1. adsorbed Ir(cyclo[C(CH₂)CHCHCHCH])(1,3-chd) on the Ir(100) slab, chd: 1,3-cyclohexadiene: optB88-vdW//rev-vdW-DF2 (remark: the same calculation in rev-vdW-DF2 missed its lab check; an adsorbate's ring lies on the surface, and has nearly left its metal) formation energy (against Ir(s), CH4(g) and H2(g)) 8.36 eV
2. Al(CH₃)₂ adsorbed on Al/Ni-terminated NiAl(110) precovered with 3.0 ethylcyclopentadienyl groups per square nanometre, surface cell area 1.64 nm²: RPBE//rev-vdW-DF2 (remark: the same calculation in rev-vdW-DF2 missed its lab check on clean surfaces) formation energy (against Al(s), CH4(g) and H2(g)) 1.56 eV
3. CC(O)CHCO* on Rh(100): rev-vdW-DF2 (remark: this method missed its lab check) formation energy (against CH4(g), H2O(g) and H2(g)) 4.94 eV
4. C interstitial near the polar-face interfaces of SiO₂ on 4H-SiC, model 3, 0.9 Å into the amorphous SiO2 from interface 1, the Si face, (0001), of 4H-SiC against SiO2, bonded to 1 C + 1 H at charge +2, bonded to 1 C + 1 H + 1 Si at charge -2, Fermi level at the VBM of 4H-SiC, against graphite: HSE06 (remark: one site in one model; the defect moves or rebonds away from this site; not checked against measurements) formation energy (charge +2) -0.07 eV, formation energy (charge +1) 0.34 eV, formation energy (charge 0) 1.33 eV, formation energy (charge -1) 4.80 eV, formation energy (charge -2) 8.61 eV
5. adsorbed CH₂CH₂OH on Ru(0001) bearing 1.3 preadsorbed 2,4-dimethylpentadienyl (dmpd) groups per nm², 1.59 nm² cell, dmpd: 2,4-dimethylpentadienyl: rev-vdW-DF2 (remark: this method missed its lab check on clean surfaces) formation energy (against CH4(g), H2O(g) and H2(g)) 1.36 eV